Calculated properties

HSE06-D3(BJ)//r2SCAN+rVV10 predicts that the etch step (*O)SiF3 + CF4(g) → *OCF3 + SiF4(g) (CF4 breaking the last Si-O back bond; once the site has reacted with 1 HF) on F-covered SiO$_2$(0001) (α-quartz, 9.7 F/nm²) (1.44 nm² supercell) (remark: one edge is a state of the slab's back) has an E$_{LUMO}$ − E$_{vac}$ of the slab (after the step, any gaseous product desorbed) of -2.43 eV.